[TASK on r2SCAN geometries] BP (F-43m) with Sn on 3.12% of the B sites (1.3×10²¹ cm⁻³), periodic array of neutral dopants, at the undoped r2SCAN lattice, no spin-orbit coupling (remark: not checked against measurements): Fermi level above the conduction band edge = 0.283 eV
[rev-vdW-DF2] SiH₂I₂* dissociation to SiH₂I* and I* on C₆H₆-precovered (1.7 nm⁻²), Si-terminated C54-TiSi₂(111), slab cell with a surface area of 1.82 nm² (remark: this method missed its lab check on clean surfaces' barriers; the saddle has no imaginary mode on a rigid slab; the clean surface was searched harder than the layer; the clean surface's value is doubtful; the clean surface's cell may differ in width): energy of the transition state less that on the clean surface, both relative to the gas = -1.05 eV
[r2SCAN+rVV10] lone Al atom adsorbed on Cu(100) with both in-plane lattice constants expanded by 3% (remark: this method missed its lab check on metal adatoms): adsorption energy from the free atom (negative if bound) = -3.819 eV
[TASK on r2SCAN+rVV10 geometries] shorted metal-ferroelectric-metal structure of Pca2_1 HfO₂(111) with Ru(0001) as top and bottom electrodes, 6 cation planes thick, hcp Ru strained to fit the film, abrupt single-domain model, polarization counted from cubic fluorite, with 1/2 O removed and 1/2 F added for each outermost cation at its top interface, at the bottom electrode (remark: the same calculation in r2SCAN+rVV10 missed its lab check; includes any change in the interface's bonding): change in the electron barrier on polarization switching (pointing away from the electrode minus toward it) = -0.29 eV